Within r²SCAN+rVV10, rhombohedral Cs₂Pt₃In₅ intermetallic (R3̄m) is found to have a computed VBM–CBM gap of 0.00 eV.
The (120) surface of Cs8(SH)4(SeH)3F (Pm) was studied in r²SCAN+rVV10, where its surface energy equals 0.25 J/m^2.